Calculated properties

barium strontium iron oxide BaSr₂Fe₂O₆ (I4/mmm), (101) facet, 3.8 Å thin film by hybrid DFT (HSE06) (remark: not the ground state) -> largest spin moment on one atom 3.881 μB
strontium iridium germanide SrIrGe₃ (I4mm), (100) facet, 13.3 Å thin film by DFT (r2SCAN) -> surface energy 0.94 J/m2
BaRh2GeP (I4mm) by vdW-DF3-opt1 -> density of states within about 0.2 eV of the Fermi level 0.428 states/eV per atom
La₂AsTe (R-3m), neutral Hᵢ defect, periodic cell with 28 atoms by r2SCAN+D3(BJ)-ATM -> density of states within about 0.4 eV of the Fermi level 0.368 states/eV per atom
CaTiF5 (C2/c), Pb substituting for Ti, 16.7% Pb by hybrid DFT (HSE06) -> theoretical gap between filled and empty levels 1.688 eV, net spin moment of the cell 4 μB, largest spin moment on one atom 0.767 μB
pseudobrookite Sc₂TiO₅ by HSE03 -> theoretical smallest direct gap 4.830 eV
Ba8Ir4CuAu3 (R3m) by DFT (LDA) (remark: doubtful: it includes the strain energy of another functional's geometry) -> energy of formation -0.07 eV/atom
Al2MnWO8 (Cmmm), (100) surface, 9.3 Å film by r2SCAN+rVV10 (remark: doubtful: the cell isn't fully relaxed) -> largest spin moment on one atom 3.510 μB